Calculated properties

Calculations on Sr2FeO3 [Immm] with r²SCAN+U yield an electron effective mass of 0.62 electron masses.
Calculations on RbEuPO4 [Pnma] with r²SCAN yield an electrons per atom (filled shells, Rb 4p) of 5.9, a band centre from the valence band top (filled shells, Rb 4p) of -12.87 eV, an electrons per atom (filled shells, Eu 5d) of 0.7, a band centre from the valence band top (filled shells, Eu 5d) of -6.88 eV, an electrons per atom (filled shells, Eu 4f) of 7.0 and a band centre from the valence band top (filled shells, Eu 4f) of -0.09 eV.
With r²SCAN, we obtain for Sc2AgIn3 [Pmm2] a states at the Fermi level per eV per atom of its element (Sc 3d) of 1.09, a states at the Fermi level per eV per atom of its element (Ag 4d) of 0.053, a states at the Fermi level per eV per atom of its element (In 5s) of 0.024 and a states at the Fermi level per eV per atom of its element (In 5p) of 0.25.
Calculations on La6Ru2Ag [C2/m] with r²SCAN yield an electrons per atom (filled shells, Ag 4d) of 9.7 and a band centre from the Fermi level (filled shells, Ag 4d) of -4.94 eV.
Calculations on WTaTi₂ [Imma] with r²SCAN yield a colour CIELAB (L*) of 76, a colour CIELAB (a*) of 2, a colour CIELAB (b*) of 1 and a colour CIELAB (C*) of 3.
With HSE, we obtain for TbPr₂K₃Se₆ [C2/m] (remark: 4f levels left out) a computed least direct gap of 3.08 eV.
Calculations on GaTiZr₂ [P4/mmm] with r²SCAN yield an elastic constant (C11) of 140 GPa, an elastic constant (C12) of 69.4 GPa, an elastic constant (C13) of 88.1 GPa, an elastic constant (C33) of 154 GPa, an elastic constant (C44) of 72.2 GPa and an elastic constant (C66) of 45.7 GPa.
Calculations on Al₃Rh₂Ba [Cmcm] with r²SCAN yield a reflectance (450 nm) of 48 %, a reflectance (550 nm) of 49 %, a reflectance (633 nm) of 56 % and a reflectance (650 nm) of 56 %.